DFT results

bare Rh(111) substrate, ordered monolayer of the sulfonic acid C6H6O3S (R-SO3H → RSO3* + ½ H2, R = phenyl), 3.22 molecules per square nanometre, with 1 in the computational cell / optB88-vdW on rev-vdW-DF2 geometries (remark: this kind of calculation missed its lab check; such changes were mostly too negative; noisy by about 0.05 eV) / change in work function on coating -2.47 eV
alpha-quartz SiO2 (P3221), C on Si's site next to interstitial Li, charge 0, spin 1/2, about C1 symmetry, nucleus: O with 1 C at 1.32 Å and 1 Si at 1.61 Å, 1.32 Å from the atom with the most spin / HSE06 / principal ¹⁷O hyperfine value (smallest in size) -36.0 MHz / principal ¹⁷O hyperfine value (middle in size) -36.9 MHz / principal ¹⁷O hyperfine value (largest in size) -85.9 MHz / core-polarization part of the isotropic ¹⁷O hyperfine coupling 11.2 MHz
the aqueous cleavage of the Si-C bond of SiF3-CH2F (a cluster model of a low-k film, as made or after a plasma) by OH⁻, 3 further explicit waters, etchant at 1 mol/L, associative path / ωB97M-V/SMD//B3LYP-D4 (remark: this method missed its lab check) / electronic energy of the reactant complex relative to the separated reactants -21.1 kJ/mol / electronic energy of the intermediate relative to the separated reactants (adduct) -161.2 kJ/mol / electronic energy of the second transition state relative to the separated reactants (Si-O forms, Si-C breaks and H transfer) -17.9 kJ/mol / electronic energy of the product complex relative to the separated reactants -260.5 kJ/mol
low-density a-InGaZnO4 (ρ = 5.24 g/cm³), hydroxyl's O at interstitial H (charge +1) / r2SCAN with a full core hole (remark: such values missed their lab check; a learned potential made the glass; some sites aren't minima in HSE06; some sites include a lasting rearrangement of the glass) / shift of the onset of the O K-edge absorption (relative to the same atom without the defect, mean over the 3 sites where it's bonded to 1 In, 1 Ga and 1 Zn) 1.90 eV / shift of the onset of the O K-edge absorption (relative to the same atom without the defect, mean over the 3 sites where it's bonded to 3 Zn) 2.02 eV / shift of the centroid of the O K-edge absorption (relative to the same atom without the defect, mean over 36 sites) 0.84 eV / shift of the centroid of the O K-edge absorption (relative to the same atom without the defect, lowest of 36 sites) 0.46 eV / shift of the centroid of the O K-edge absorption (relative to the same atom without the defect, highest of 36 sites) 1.42 eV
InAlP2 in the P-4m2 structure with 12.5% Be occupancy of the Al sublattice (1.4×10²¹ cm⁻³), ordered-alloy model, periodic arrangement of neutral dopant atoms, cell size and shape as in the undoped r2SCAN bulk / r²SCAN (remark: not checked against measurements) / mean linear lattice strain if the cell were freed -0.497 % / lattice strain along c if the cell were freed -0.177 % / lattice strain perpendicular to c if the cell were freed -0.656 % / linear lattice strain per dopant density -3.65 Å³ / theoretical change in the band gap from the dopants' lattice strain alone -0.042 eV
2H-S2W (P63/mmc, #194), C–vacancy defect pair (CS–VS), 2H polytype, at the measured lattice, charge -1, Cs but nearly C3v symmetry, local vibrational mode: the 3rd highest of 3 / r²SCAN / harmonic wavenumber 552 cm-1 / harmonic wavenumber (¹³C in place of ¹²C at the defect's C) 533 cm-1
Al vacancy near the SiO2/polar-Al0.25Ga0.75N interfaces, 0.6 Å into the Al0.25Ga0.75N from interface 1, the metal face, (0001), of Al0.25Ga0.75N against SiO2, at a site bonded to 3 N + 1 O / HSE06 (remark: one site in one model) / net spin moment (charge state -1) 2 μB / shortest distance across the vacancy, N-O (charge state -1) 2.89 Å / largest Hirshfeld spin of one atom, on N (charge state -1) 0.76 μB
O interstitial in amorphous In-Ga-Zn-O (In:Ga:Zn = 2:1:2), at a site where it rests at charge 0 as a peroxide ion, with O bonded to Zn at 2.10 Å, In at 2.20 Å, In at 2.23 Å, and O bonded to In at 2.30 Å, In at 2.41 Å, In at 2.44 Å / HSE06 (relaxed in HSE06) (remark: a learned potential made the glass; not checked against measurements, and a related check on crystals missed; the RPA puts such levels lower in energy; one site in one model) / transition level below conduction band (0/-2) 0.94 eV